DFT results

1. amorphous oxide of In and Zn in the atomic ratio 1:5, Zn atom (bonded to 5 O; 3.53 Å from the defect) at interstitial H (charge -1; as a hydroxyl; nearest metals In at 2.3 Å, Zn at 2.4 Å, Zn at 2.5 Å, Zn at 2.5 Å and Zn at 2.6 Å): r2SCAN (remark: not checked against measurements; a learned potential made the glass; metals trap two of the electrons, and in HSE06 such forms are almost never as stable as charge +1; without the cell's charged background, about 0.2 eV higher per unit of positive charge; with the core hole its sign may differ) Zn 1s binding energy shift without final-state effects, relative to the Zn average in the defect-free film 0.15 eV, initial-state Zn 1s core-level shift (CLS) from the same atom's binding energy in the pristine structure -0.01 eV
2. α-cristobalite SiO₂(101) surface with 4.9 single silanol groups per nm², Si atom (in Cl5Si2; bonded to 3 Cl and Si) of the adsorbed product of the step O-H* + Si2Cl6 → O-Si(SiCl3)Cl2* + HCl (SiCl3 = trichlorosilyl), θ = 0.61 nm⁻²: r2SCAN on r2SCAN+rVV10 geometries (remark: the product may have lower forms) ground-state QTAIM charge of Si 2.07 e, Bader charge on core-ionised Si, counting the hole's positive charge 1.37 e, Bader electrons gained by the adsorbate upon core-hole creation (overestimates the charge transfer) 0.09
3. amorphous oxide of In and Ga in the atomic ratio 3:1, O atom (bonded to 2 In and 1 Ga; 2.79 Å from the defect) at an O vacancy holding two H (charge 0; as two H on metals; the missing O was bonded to 1 In and 2 Ga; nearest metals Ga at 1.8 Å, In at 2.2 Å, Ga at 2.5 Å, Ga at 2.9 Å and Ga at 3.5 Å): r2SCAN (remark: such values missed their lab check; a learned potential made the glass) ¹⁷O quadrupole coupling constant (C_Q) 2.74 MHz, ηQ 0.27
4. underdense amorphous InGaZnO₄ of density 4.75 g/cm³, Ga atom (neighbours O at 1.81, 1.82 and 1.87 Å; nearest metal In at 2.81 Å; 1.85 Å from the defect) with the most spin in its sphere at an O vacancy (charge +1; the missing O was bonded to 2 In and 1 Ga; nearest metals Ga at 1.8 Å, In at 2.1 Å, Zn at 3.3 Å, In at 3.5 Å and In at 3.7 Å): r2SCAN (remark: a learned potential made the glass; this form is never the stable one in HSE06) s-orbital spin population in the atom's PAW sphere 0.053 electrons, l = 1 projected spin population in the atom's PAW augmentation sphere 0.075 electrons, d-orbital spin population in the atom's PAW sphere 0.013 electrons
5. rutile cell of 8 TiO₂ formula units in which 1 In and 1 Sb occupy Ti sites, lowest-energy configuration found, relaxed to zero stress, space group Cm, parent rutile axes with a ≤ b: PBEsol on r2SCAN+rVV10 geometries (remark: this method missed its lab check) optical dielectric constant ε_opt (E ∥ a) 6.24, optical dielectric constant along the b axis 6.24, high-frequency dielectric constant along c 7.29
6. bare Ru(0001), reaction SiMe3(OMe) → C4H11OSi* + H* (by C-H scission; SiMe3(OMe) = methoxytrimethylsilane), 1.01 nm² cell: rev-vdW-DF2//r2SCAN+rVV10 (remark: not checked against measurements) ΔE_rxn (separated reactants → adsorbed products, surface annealed) -1.46 eV
7. gas-phase dissociation ZnH(NEtMe) → Zn(NEtMe) + H: B2GP-PLYP-D3(BJ)//ωB97X-D3(BJ) (remark: not checked against measurements) 0 K bond dissociation energy 3.41 eV
8. Cu/Cu(100), single adatom at a close-packed step with alternating Cu and Ru edge atoms: PBEsol (remark: the added element's arrangement is assumed) minimum Cu distance at the step's foot 2.40 Å, Bader charge at the foot of the step 0.01 e, absolute Hirshfeld spin moment at the foot of the step 0.00 μ_B
9. amorphous Al₂O₃ surface with an OH density of 7.2 nm⁻², reaction O-H* + Hf(NMe2)4 → O-Hf(NMe2)3* + HNMe2 (Hf(NMe2)4 = tetrakis(dimethylamido)hafnium) at a full inhibitor layer of bis(dimethylamino)dimethylsilane (bound by SiMe2(NMe2)2 + H* → SiC4H12N* + C2H7N; 1.8 per nm²), less one molecule per cell,, supercell area of 1.11 nm²: optB88-vdW//r2SCAN+rVV10 (remark: not checked against measurements; one patch of a glass that a learned potential made; the slab has a lower form) transition-state energy relative to the separated reactants -1.74 eV
10. atomic H adsorbed on Al/Ni-terminated NiAl(110) precovered with 6.4 CN per nm², A = 0.94 nm²: r2SCAN+rVV10//rev-vdW-DF2 (remark: the same calculation in rev-vdW-DF2 missed its lab check on clean surfaces) formation energy E_f with respect to gaseous H₂ -0.26 eV, ΔΔE_ads vs. clean surface (positive = weaker binding) 0.19 eV
11. (-111)-oriented monoclinic ZrO₂ after surface hydroxylation (4.5 × 10¹⁴ OH/cm² in bridging sites), S atom (in C4H9S; bonded to C, and to Zr of the surface; accepting an H bond from O) of reacted BuSH (split into C4H9S (on Zr) and H (on O)), θ = 0.75 nm⁻²: PBEsol ΔSCF on r2SCAN+rVV10 geometries (remark: its lab check passed, but had no case like this; other products may be lower) sulfur 2p3/2 ionisation energy referred to the adsorbate-free surface's vacuum level after calibration against a single measured line 165.99 eV
12. SiF₂ adsorption on Ni-terminated δ-Ni₂Si(100), axes ordered b < a < c: rev-vdW-DF2 shortest Si–Ni bond length between adsorbate and surface 2.28 Å, minimum Si(ads)-Si(surf) bond distance 2.79 Å, longest intra-adsorbate F-Si bond length 1.62 Å